compound & space group & method & remark & result & measured \\
\hline
NdFe4B & P6/mmm & r²SCAN & 4f moments left out & maximum local magnetic moment 2.83 μ_B; volume magnetization μ0M 1.21 T; abs(P(EF)) 14 %; energy of the lowest non-ferromagnetic order relative to the ferromagnetic state 13 meV per magnetic atom & - \\
Ti6Fe5In2 & I4/mmm & r²SCAN & the magnetic order is undecided & maximum local magnetic moment 2.60 μ_B; volume magnetization μ0M 0.23 T; abs(P(EF)) 18 %; energy of the lowest non-ferromagnetic order relative to the ferromagnetic state 1 meV per magnetic atom & - \\
Mo2O5 & C2/m & r²SCAN+U & - & maximum local magnetic moment 0.39 μ_B; volume magnetization μ0M 0.00 T; energy of the lowest non-ferromagnetic order relative to the ferromagnetic state -134 meV per magnetic atom & - \\
Bi12NiGa11O48 & Cmmm & HSE & the magnetic order is undecided & maximum local magnetic moment 2.16 μ_B; volume magnetization μ0M 0.04 T & - \\
Cu(NO3)2 & Pbca & r²SCAN+U & the magnetic order is undecided & maximum local magnetic moment 0.71 μ_B; volume magnetization μ0M 0.00 T; energy of the lowest non-ferromagnetic order relative to the ferromagnetic state 0.0 meV per magnetic atom & - \\
CsV4O8 & Cm & r²SCAN & - & maximum local magnetic moment 0.99 μ_B; volume magnetization μ0M 0.28 T & - \\
KBa11Mn23BP24 & Cm & HSEsol & the magnetic order is undecided & maximum local magnetic moment 4.03 μ_B; volume magnetization μ0M 0.05 T & - \\
TaVO4 & P21212 & r²SCAN+rVV10 & - & maximum local magnetic moment 1.48 μ_B; volume magnetization μ0M 0.00 T; energy of the lowest non-ferromagnetic order relative to the ferromagnetic state -1 meV per magnetic atom & - \\
TiMo2Au & P4/mmm & r²SCAN & the magnetic order is undecided & maximum local magnetic moment 0.58 μ_B; volume magnetization μ0M 0.00 T; abs(P(EF)) 0.00 %; energy of the lowest non-ferromagnetic order relative to the ferromagnetic state 0.0 meV per magnetic atom & - \\
UTi7N8 & Fm-3m & r²SCAN & - & maximum local magnetic moment 0.35 μ_B; volume magnetization μ0M 0.10 T; abs(P(EF)) 14 % & - \\
Sc2NbSi2 & P4/mbm & r²SCAN & - & maximum local magnetic moment 0.83 μ_B; volume magnetization μ0M 0.00 T; abs(P(EF)) 0.00 %; energy of the lowest non-ferromagnetic order relative to the ferromagnetic state -47 meV per magnetic atom & - \\
Gd25Rh53 & R3 & r²SCAN & - & maximum local magnetic moment 7.11 μ_B; volume magnetization μ0M 1.47 T; abs(P(EF)) 8 % & - \\
CaCu5V2O12 & P2 & r²SCAN & the magnetic order is undecided & maximum local magnetic moment 0.68 μ_B; volume magnetization μ0M 0.00 T; abs(P(EF)) 79 % & - \\
Sr2LaCuNi2Te2O12 & P21 & r²SCAN+U & - & maximum local magnetic moment 1.70 μ_B; volume magnetization μ0M 0.00 T; energy of the lowest non-ferromagnetic order relative to the ferromagnetic state -16 meV per magnetic atom & - \\
KMn15Se15I & Cm & HSE & - & maximum local magnetic moment 4.39 μ_B; volume magnetization μ0M 0.00 T; energy of the lowest non-ferromagnetic order relative to the ferromagnetic state -80 meV per magnetic atom & - \\
Ta3WCo12 & Im-3m & r²SCAN & - & maximum local magnetic moment 0.74 μ_B; volume magnetization μ0M 0.39 T; abs(P(EF)) 88 %; energy of the lowest non-ferromagnetic order relative to the ferromagnetic state 27 meV per magnetic atom & - \\
Ti5Fe4Hg2 & I4/mmm & r²SCAN & the magnetic order is undecided & maximum local magnetic moment 1.89 μ_B; volume magnetization μ0M 0.00 T; abs(P(EF)) 0.00 % & - \\
NiCo3As4Te4 & R3 & r²SCAN & - & maximum local magnetic moment 0.34 μ_B; volume magnetization μ0M 0.05 T; abs(P(EF)) 87 %; energy of the lowest non-ferromagnetic order relative to the ferromagnetic state 8 meV per magnetic atom & - \\
Ni2Zr25Br48 & R3m & r²SCAN+rVV10 & the magnetic order is undecided & maximum local magnetic moment 0.38 μ_B; volume magnetization μ0M 0.01 T; energy of the lowest non-ferromagnetic order relative to the ferromagnetic state 0.0 meV per magnetic atom & - \\
FeTaO4 & P2/c & HSE & - & maximum local magnetic moment 4.03 μ_B; volume magnetization μ0M 0.00 T; energy of the lowest non-ferromagnetic order relative to the ferromagnetic state -18 meV per magnetic atom & FeTaO4 (P42/mnm): ordered moment = 2.96 μB (for Fe, 77 K) \\
KNaBa5Sc4Sn4 & I4mm & r²SCAN+rVV10 & the magnetic order is undecided & maximum local magnetic moment 0.44 μ_B; volume magnetization μ0M 0.07 T; abs(P(EF)) 56 %; energy of the lowest non-ferromagnetic order relative to the ferromagnetic state 0.0 meV per magnetic atom & - \\
CaCo7Si3 & I4/mmm & r²SCAN & the magnetic order is undecided & maximum local magnetic moment 2.23 μ_B; volume magnetization μ0M 0.04 T; abs(P(EF)) 17 %; energy of the lowest non-ferromagnetic order relative to the ferromagnetic state -2 meV per magnetic atom & - \\
MgCrTi2N4 & I-4m2 & r²SCAN & - & maximum local magnetic moment 2.21 μ_B; volume magnetization μ0M 0.32 T; abs(P(EF)) 65 %; energy of the lowest non-ferromagnetic order relative to the ferromagnetic state 50 meV per magnetic atom & - \\
Ni8O9 & P-31m & r²SCAN+U & the magnetic order is undecided & maximum local magnetic moment 1.67 μ_B; volume magnetization μ0M 0.73 T; abs(P(EF)) 100 %; energy of the lowest non-ferromagnetic order relative to the ferromagnetic state -8 meV per magnetic atom & - \\
TaIrAs & Pnma & r²SCAN & - & maximum local magnetic moment 0.22 μ_B; volume magnetization μ0M 0.00 T; abs(P(EF)) 0.00 %; energy of the lowest non-ferromagnetic order relative to the ferromagnetic state -4 meV per magnetic atom & - \\
MnNi2Ag3 & Fd-3m & r²SCAN & - & maximum local magnetic moment 3.54 μ_B; volume magnetization μ0M 0.58 T; abs(P(EF)) 9 %; energy of the lowest non-ferromagnetic order relative to the ferromagnetic state 34 meV per magnetic atom & - \\
TaCo3 & P63/mmc & r²SCAN & - & maximum local magnetic moment 1.10 μ_B; volume magnetization μ0M 0.00 T; abs(P(EF)) 0.00 %; energy of the lowest non-ferromagnetic order relative to the ferromagnetic state -5 meV per magnetic atom & - \\
NaHf2RuO7 & Cmcm & r²SCAN & - & maximum local magnetic moment 1.53 μ_B; volume magnetization μ0M 0.00 T; energy of the lowest non-ferromagnetic order relative to the ferromagnetic state -17 meV per magnetic atom & - \\
Sc2Co2In & P4/mbm & r²SCAN & the magnetic order is undecided & maximum local magnetic moment 1.45 μ_B; volume magnetization μ0M 0.25 T; abs(P(EF)) 41 %; energy of the lowest non-ferromagnetic order relative to the ferromagnetic state 4 meV per magnetic atom & - \\
Na3Dy4Cu24PtO32 & Cm & r²SCAN+U & 4f moments left out & maximum local magnetic moment 0.61 μ_B; volume magnetization μ0M 0.02 T & - \\
Ni5GeTe2 & I4/mmm & r²SCAN & - & maximum local magnetic moment 0.32 μ_B; volume magnetization μ0M 0.00 T; abs(P(EF)) 0.00 %; energy of the lowest non-ferromagnetic order relative to the ferromagnetic state -8 meV per magnetic atom & - \\
AlV2O4 & R3m & r²SCAN & - & maximum local magnetic moment 1.93 μ_B; volume magnetization μ0M 0.33 T; energy of the lowest non-ferromagnetic order relative to the ferromagnetic state -122 meV per magnetic atom & - \\